indium aluminum antimonide (In₄Al₃Sb₇) (Cm, monoclinic), neutral O at an interstitial site, 42 atoms per supercell, pure elements as reference by HSE06 (remark: doubtful: it includes the strain energy of another functional's geometry) => formation enthalpy -1.85 eV
niobium titanium carbide (NbTi₅C₆) (P3̄m1, trigonal), neutral O at an interstitial site, 48 atoms per supercell, pure elements as reference by r²SCAN+D3(BJ) (remark: doubtful: it includes the strain energy of another functional's geometry) => formation enthalpy 2.01 eV
MgZn₃Se₃Te (Amm2, orthorhombic), neutral antisite Mg on the Zn sublattice (next to 2 Se and 2 Te), 32 atoms per supercell, pure elements as reference by r²SCAN => formation enthalpy -0.93 eV
Zr₄C₃P (R3̄m, rhombohedral), neutral N at an interstitial site, 32 atoms per supercell, pure elements as reference by r²SCAN => formation enthalpy 1.80 eV
LaY3Te4 (Cmmm), neutral Te vacancy (next to 1 La and 5 Y), 48-atom cell, from the pure elements by HSE06 (remark: doubtful: it includes the strain energy of another functional's geometry) => formation enthalpy 3.41 eV
HfZrCSb (P6₃mc, hexagonal), neutral Sb interstitial, 32 atoms per supercell, pure elements as reference by PBEsol (remark: doubtful: two programs disagree under PBEsol) => formation enthalpy 7.29 eV
terbium copper silicide (TbCuSi) (P6₃/mmc, hexagonal), neutral Cu vacancy defect, 24 atoms per supercell, pure elements as reference by PBEsol => formation enthalpy 1.33 eV
barium lanthanum ruthenium oxide (BaLa₂RuO₆) (R3̄, rhombohedral), neutral antisite Ba on the La sublattice, 40 atoms per supercell, pure elements as reference by r²SCAN+rVV10 (remark: doubtful: it includes the strain energy of another functional's geometry) => formation enthalpy 1.78 eV